Computed values

| Formula | Symmetry | Theory | Average bond length from W to its 8 closest atoms [Å] |
|---|---|---|---|
| Ta14MoW | Cmmm, No. 65 | DFT-r2SCAN | 2.802 |